r²SCAN + SOC gives TlAlI4 [P2_1/c, no. 14] a spin splitting ΔEVB of 0.00 meV, an α (VB spin splitting) of 0.00 eV Å, a spin splitting of the conduction band of 0.00 meV and a spin-splitting strength α in the conduction band of 0.00 eV Å.
r²SCAN + SOC gives Rb2NaIrBr6 [P-3m1, no. 164] a spin splitting ΔEVB of 0.00 meV, an α (VB spin splitting) of 0.00 eV Å, a spin splitting of the conduction band of 0.00 meV and a spin-splitting strength α in the conduction band of 0.00 eV Å.
r²SCAN + SOC predicts that Cs2SeF6 [P-3m1, no. 164] has a spin splitting ΔEVB of 0.00 meV, an α (VB spin splitting) of 0.00 eV Å, a spin splitting of the conduction band of 0.00 meV and a spin-splitting strength α in the conduction band of 0.00 eV Å.
r²SCAN + SOC predicts that ordered Mg0.5Cd0.5Se0.5S0.5 [R3m, no. 160] has a spin splitting ΔEVB of 0.00 meV, a spin splitting of the conduction band of 0.00 meV and a spin-splitting strength α in the conduction band of 0.11 eV Å.
r²SCAN + SOC predicts that KAl9O14 [P2_1/c, no. 14] has a spin splitting ΔEVB of 0.00 meV, an α (VB spin splitting) of 0.00 eV Å, a spin splitting of the conduction band of 0.00 meV and a spin-splitting strength α in the conduction band of 0.00 eV Å.
r²SCAN + SOC gives C5H11F4N2P [P-1, no. 2] a spin splitting ΔEVB of 0.00 meV, an α (VB spin splitting) of 0.00 eV Å, a spin splitting of the conduction band of 0.00 meV and a spin-splitting strength α in the conduction band of 0.00 eV Å.
r²SCAN + SOC predicts that LiNb13O33 [C2/m, no. 12] has a spin splitting ΔEVB of 0.00 meV, an α (VB spin splitting) of 0.00 eV Å, a spin splitting of the conduction band of 0.00 meV and a spin-splitting strength α in the conduction band of 0.00 eV Å.
r²SCAN + SOC predicts that CdMoPoO6 [P-42_1m, no. 113] has a spin splitting ΔEVB of 0.00 meV, a spin splitting of the conduction band of 39 meV and a spin-splitting strength α in the conduction band of 0.41 eV Å.
r²SCAN + SOC predicts that MgHTe [C2/m, no. 12] has a spin splitting ΔEVB of 0.00 meV, an α (VB spin splitting) of 0.00 eV Å, a spin splitting of the conduction band of 0.00 meV and a spin-splitting strength α in the conduction band of 0.00 eV Å.
r²SCAN + SOC predicts that BaPt(BO3)2 [R-3, no. 148] has a spin splitting ΔEVB of 0.00 meV, an α (VB spin splitting) of 0.00 eV Å, a spin splitting of the conduction band of 0.00 meV and a spin-splitting strength α in the conduction band of 0.00 eV Å.
r²SCAN + SOC predicts that 3R-WS2 [R3m, no. 160] has a spin splitting ΔEVB of 0.00 meV and a spin splitting of the conduction band of 210 meV.
r²SCAN + SOC predicts that CsCdGaBr4 [P21/m] has a spin splitting ΔEVB of 0.00 meV, an α (VB spin splitting) of 0.00 eV Å, a spin splitting of the conduction band of 0.00 meV and a spin-splitting strength α in the conduction band of 0.00 eV Å.